At the DFT (r2SCAN) level, a (10-11)-oriented surface of Cs4Tl2O (No. 166) (remark: perhaps lowered by a distortion) shows a surface energy of 0.18 J m⁻².